First-principles data

compound, case, functional, remark, result
"silicon (amorphous, hydrogenated, 10 at.% H, cell formula H₁₂Si₁₀₈)", "one Xe atom, at one cell's bottleneck, in a ring of 11 Si atoms, centred 2.19 Å from the nearest atom of the undisturbed glass, closest contact Xe to Si 2.90 Å", r2SCAN+rVV10, a learned potential made the glass; bonds of the glass change; a lower path may be missing, length of the hop over the barrier 3.3 Å; largest net move of an atom of the glass in the hop over the barrier 1.7 Å; barrier of that single hop from its shallower side (at coarser settings) 1.32 eV; barrier of that single hop from its deeper side (at coarser settings) 1.88 eV
"otherwise clean Si0.5Ge0.5(001)-2×1, strained to the lattice of Si (−2.0%)", "reaction BCl* → B* + Cl* (decomposition of an adsorbed fragment; the group's Cl moves to a surface Ge atom that is bonded to its site) bridging neighbouring atoms of two dimers in one row (Si and Si), 2.36 nm² cell", r2SCAN+rVV10, not checked against measurements; one random arrangement of the alloy; the reference surface relaxed to a lower form, "reaction energy (to the product, at the best site found) 0.21 eV"
Sn_i in a-SiBCN:H (8% H), averaged over the lowest-energy site in each cell, HSE06 on r2SCAN geometries, "not checked against measurements; the glass is a bond-switching model; the guest binds to a flaw of the glass in some cells; a charge between them is left out, as it didn't stay on the guest", transition level above valence band (+4/+2) 0.08 eV; transition level above valence band (+2/0) 1.08 eV
SiH3SiH2 adsorbed on Si-terminated IrSi(011) (axes b < a < c) precovered with 2.5 CH2CHCH2 per nm², 1.57 nm² cell, rev-vdW-DF2, -, shortest bond from adsorbate Si to surface Ir 2.35 Å; shortest bond from adsorbate H to surface Ir 1.71 Å; longest Si-H bond length within the adsorbate 1.77 Å; Si-Si bond length within the adsorbate 2.35 Å